Simulation summary

* Al₂In₄PAs₅ (P1, no. 1): PBEsol electron band mass 0.04 m0
* CrAsTe (Pca2₁, no. 29): LDA electron band mass 0.35 m0
* ZrSSe (P2/m, no. 10), nanosheet, 4 monolayers: r2SCAN+rVV10 electron band mass 0.43 m0
* InAl2P2As (Cm): r²SCAN (remark: doubtful) electron band mass 0.33 m0
* Zr₄Pd₄In₂BiSb (I4̄, no. 82): PBEsol (remark: doubtful) electron band mass 0.51 m0
* MoSeTe (Pnnm, no. 58): OFR2 electron band mass 0.51 m0
* La₂NiTiO₆ (R3̄, no. 148): r2SCAN+rVV10 (remark: not the ground state; doubtful) electron band mass 1.19 m0
* Cu2GeSSe2 (Cmc21): HSEsol+SOC electron band mass 0.13 m0
* Bi₅As₃Se₁₂ (Pm, no. 6): r²SCAN (remark: doubtful: it relaxed to a cell whose proportions differ from the given one's by over 8%) electron band mass 0.32 m0
* ordered SnS₀.₂₅Se₁.₇₅ (Cm, no. 8), nanosheet, 2 monolayers: HSE06+D3(BJ) (remark: doubtful) electron band mass 0.31 m0
* Cs₂AgAuCl₄F₂ (Fmmm, no. 69): r2SCAN+D3(BJ) electron band mass 0.99 m0
* Cu₂SiSe₃ (Cmc2₁, no. 36): HSE06 electron band mass 0.17 m0
* LiCN₄H₂O (P1̄, no. 2), nanosheet, 2 monolayers: r2SCAN+D3(BJ) electron band mass 4.73 m0
* CaB2C2 (I4/mcm): HSE06 (remark: doubtful: two programs disagree under PBEsol) electron band mass 0.62 m0
* Cd₂Zn₃S₂Se₃ (R3m, no. 160): r2SCAN+D4 electron band mass 0.14 m0
* HgNO₃I (Pnma, no. 62): LDA electron band mass 0.55 m0
* BiTeCl (P6₃mc, no. 186), nanosheet, 3 monolayers: r2SCAN+D3(BJ) electron band mass 0.19 m0
* Ge₂SnSiO₈ (Imm2, no. 44): LDA electron band mass 0.25 m0
* Mg₃Sc₂SiO₈ (Cm, no. 8): SCAN+rVV10 electron band mass 0.50 m0
* CdI2-type SiS₂: LDA electron band mass 0.35 m0
* BeZnTe₂ (Pmc2₁, no. 26): r2SCAN+rVV10 electron band mass 0.32 m0
* SrInGaO₄ (Imma, no. 74): PBEsol electron band mass 0.28 m0
* InGa₃Al₂AsSb₅ (P1, no. 1): r²SCAN electron band mass 0.05 m0
* K₂MoOF₅ (I4mm, no. 107): r²SCAN (remark: doubtful) electron band mass 6.43 m0